B20 ruthenium monosilicide, carbon in an interstitial position; HSE06 (remark: a lower state may be missing; a further charge may be stable; a charge may not be stable; this method missed its lab check); highest stable charge 2 e; lowest stable charge 0.00 e
ferroelectric LN in R3c, molybdenum dopant on a niobium site; HSE06; highest stable charge 1 e; lowest stable charge -2 e
wurtzite cadmium(II) sulfide in P6₃mc, carbon dopant on a sulfur site; HSE06 (remark: a further charge may be stable); highest stable charge 3 e
cubic boron monoarsenide, silicon dopant on an arsenic site; r2SCAN with HSE06 band edges (remark: this method missed its lab check); highest stable charge 0.00 e; lowest stable charge -1 e